DFT results

When Nb2BP (P63/mmc) is calculated with DFT-PBE, the formation energy per atom is -0.9 eV/atom.
We ran the learned potential PET-MAD, at its own relaxed structure and not DFT's on rhombohedral Li3Y2Th3 (R-3m, #166) and found that its MLIP-relaxed volume is 28.89 Å³/atom, its formation energy from a machine learning potential at its own optimized geometries is 0.062 eV/atom and its energy relative to competing phases from a machine-learning potential at its own optimized geometries is 65 meV per atom.